Calculated properties

With r2SCAN with HSE06's shift, we obtain for melt-quenched amorphous tin aluminum zinc oxide (Al/(Sn+Al+Zn) = 0.24, Zn/(Sn+Al+Zn) = 0.22) (remark: a learned potential made the glass) a calculated Tauc gap of 2.694 eV and a n(633 nm) of 1.982.
With r2SCAN with HSE06's shift, we obtain for melt-quenched amorphous tantalum germanium barium oxide (Ge/(Ta+Ge+Ba) = 0.24, Ba/(Ta+Ge+Ba) = 0.09) (remark: a learned potential made the glass) a calculated Tauc gap of 4.910 eV and a n(633 nm) of 1.988.
Calculations on amorphous Sb49Ge14Se20Te17 with r2SCAN with HSE06's shift (remark: a learned potential made the glass; this method failed a lab check: Tauc gap, between like materials) yield a calculated Tauc gap of 0.260 eV.
With r2SCAN with HSE06's shift, we obtain for melt-quenched amorphous zirconium titanium yttrium oxide (Ti/(Zr+Ti+Y) = 0.22, Y/(Zr+Ti+Y) = 0.21) (remark: a learned potential made the glass) a calculated Tauc gap of 4.434 eV and a n(633 nm) of 2.179.
With r2SCAN with HSE06's shift, we obtain for amorphous Si68Sr24B8 oxynitride with 59% N (remark: a learned potential made the glass) a calculated Tauc gap of 4.589 eV and a n(633 nm) of 1.813.
With r2SCAN with HSE06's shift, we obtain for melt-quenched amorphous Ge-S-Si (37 at.% S and 23 at.% Si, balance Ge) (remark: a learned potential made the glass; this method failed a lab check: Tauc gap, between like materials) a calculated Tauc gap of 1.119 eV.
Calculations on amorphous Al74Zr14Hf12 oxynitride with 50% N with r2SCAN with HSE06's shift (remark: a learned potential made the glass) yield a calculated Tauc gap of 3.920 eV and a n(633 nm) of 2.079.
Calculations on melt-quenched amorphous Te-Si-In (37 at.% Si and 12 at.% In, balance Te) with r2SCAN with HSE06's shift (remark: a learned potential made the glass; this method failed a lab check: Tauc gap, between like materials) yield a calculated Tauc gap of 1.017 eV.
Calculations on melt-quenched amorphous Te-As-Ge (21 at.% As and 17 at.% Ge, balance Te) with r2SCAN with HSE06's shift (remark: a learned potential made the glass; this method failed a lab check: Tauc gap, between like materials) yield a calculated Tauc gap of 0.639 eV.
With r2SCAN with HSE06's shift, we obtain for amorphous La56Al27Hf17 oxynitride with 23% N (remark: a learned potential made the glass) a calculated Tauc gap of 3.857 eV and a n(633 nm) of 2.117.
With r2SCAN with HSE06's shift, we obtain for melt-quenched amorphous titanium zinc niobium oxide (Zn/(Ti+Zn+Nb) = 0.34, Nb/(Ti+Zn+Nb) = 0.19) (remark: a learned potential made the glass) a calculated Tauc gap of 4.022 eV and a n(633 nm) of 2.253.
Calculations on melt-quenched amorphous aluminum boron silicon oxide (B/(Al+B+Si) = 0.33, Si/(Al+B+Si) = 0.11) with r2SCAN with HSE06's shift (remark: a learned potential made the glass) yield a calculated Tauc gap of 6.447 eV and a n(633 nm) of 1.591.
Calculations on amorphous Ti65Zr35 oxide with r2SCAN with HSE06's shift (remark: a learned potential made the glass) yield a calculated Tauc gap of 4.131 eV and a n(633 nm) of 2.351.
Calculations on amorphous Ti51Al26Nb18Zr5 oxide with r2SCAN with HSE06's shift (remark: a learned potential made the glass) yield a calculated Tauc gap of 4.157 eV and a n(633 nm) of 2.184.
With r2SCAN with HSE06's shift, we obtain for melt-quenched amorphous SiAlON (35.4 at.% Si, 2.3 at.% Al, 38.7 at.% O and 23.7 at.% N) (remark: a learned potential made the glass) a calculated Tauc gap of 5.251 eV and a n(633 nm) of 1.666.
With r2SCAN with HSE06's shift, we obtain for melt-quenched amorphous Se-As-Ge (15 at.% As and 10 at.% Ge, balance Se) (remark: a learned potential made the glass; this method failed a lab check: Tauc gap, between like materials) a calculated Tauc gap of 1.658 eV.
Calculations on melt-quenched amorphous Se-S-Sn (11 at.% S and 8 at.% Sn, balance Se) with r2SCAN with HSE06's shift (remark: a learned potential made the glass; this method failed a lab check: Tauc gap, between like materials) yield a calculated Tauc gap of 1.441 eV.
With r2SCAN with HSE06's shift, we obtain for melt-quenched amorphous titanium niobium oxide (Nb/(Ti+Nb) = 0.39) (remark: a learned potential made the glass) a calculated Tauc gap of 4.061 eV and a n(633 nm) of 2.340.
With r2SCAN with HSE06's shift, we obtain for melt-quenched amorphous aluminum silicon yttrium oxide (Si/(Al+Si+Y) = 0.14, Y/(Al+Si+Y) = 0.13) (remark: a learned potential made the glass) a calculated Tauc gap of 6.031 eV and a n(633 nm) of 1.700.
With r2SCAN with HSE06's shift, we obtain for melt-quenched amorphous silicon calcium oxide (Si₀.₇₉Ca₀.₂₁O₁.₇₉) (remark: a learned potential made the glass) a calculated Tauc gap of 6.977 eV and a n(633 nm) of 1.531.
Calculations on melt-quenched amorphous silicon calcium magnesium oxide (Ca/(Si+Ca+Mg) = 0.3, Mg/(Si+Ca+Mg) = 0.15) with r2SCAN with HSE06's shift (remark: a learned potential made the glass) yield a calculated Tauc gap of 6.284 eV and a n(633 nm) of 1.612.
With r2SCAN with HSE06's shift, we obtain for melt-quenched amorphous silicon sodium barium oxide (Na/(Si+Na+Ba) = 0.22, Ba/(Si+Na+Ba) = 0.13) (remark: a learned potential made the glass) a calculated Tauc gap of 5.953 eV and a n(633 nm) of 1.531.
With r2SCAN with HSE06's shift, we obtain for melt-quenched amorphous HfZrON (30.5 at.% Hf, 5 at.% Zr, 51.6 at.% O and 12.9 at.% N) (remark: a learned potential made the glass) a calculated Tauc gap of 3.681 eV and a n(633 nm) of 2.267.
Calculations on melt-quenched amorphous hafnium yttrium aluminum oxide (Hf₀.₇₆Y₀.₁₆Al₀.₀₈O₁.₈₈) with r2SCAN with HSE06's shift (remark: a learned potential made the glass) yield a calculated Tauc gap of 5.593 eV and a n(633 nm) of 2.049.
Calculations on melt-quenched amorphous Ge-Te-Se-As (29 at.% Te, 22 at.% Se and 7 at.% As, balance Ge) with r2SCAN with HSE06's shift (remark: a learned potential made the glass; this method failed a lab check: Tauc gap, between like materials) yield a calculated Tauc gap of 0.583 eV.
Calculations on melt-quenched amorphous tantalum lanthanum oxide (La/(Ta+La) = 0.37) with r2SCAN with HSE06's shift (remark: a learned potential made the glass) yield a calculated Tauc gap of 4.960 eV and a n(633 nm) of 2.082.
With r2SCAN with HSE06's shift, we obtain for melt-quenched amorphous ZrHfON (20 at.% Zr, 13.9 at.% Hf, 62.8 at.% O and 3.3 at.% N) (remark: a learned potential made the glass) a calculated Tauc gap of 4.315 eV and a n(633 nm) of 2.201.
Calculations on melt-quenched amorphous zirconium lutetium silicon oxide (Lu/(Zr+Lu+Si) = 0.15, Si/(Zr+Lu+Si) = 0.13) with r2SCAN with HSE06's shift (remark: a learned potential made the glass) yield a calculated Tauc gap of 5.191 eV and a n(633 nm) of 2.067.
Calculations on amorphous Ge42S58 with r2SCAN with HSE06's shift (remark: a learned potential made the glass; this method failed a lab check: Tauc gap, between like materials) yield a calculated Tauc gap of 1.670 eV.
Calculations on melt-quenched amorphous lanthanum niobium hafnium oxide (Nb/(La+Nb+Hf) = 0.34, Hf/(La+Nb+Hf) = 0.28) with r2SCAN with HSE06's shift (remark: a learned potential made the glass) yield a calculated Tauc gap of 4.595 eV and a n(633 nm) of 2.098.
Calculations on melt-quenched amorphous titanium zirconium magnesium oxide (Zr/(Ti+Zr+Mg) = 0.28, Mg/(Ti+Zr+Mg) = 0.12) with r2SCAN with HSE06's shift (remark: a learned potential made the glass) yield a calculated Tauc gap of 4.194 eV and a n(633 nm) of 2.290.
Calculations on melt-quenched amorphous SnTe₇Se₂ with r2SCAN with HSE06's shift (remark: a learned potential made the glass; this method failed a lab check: Tauc gap, between like materials) yield a calculated Tauc gap of 0.502 eV.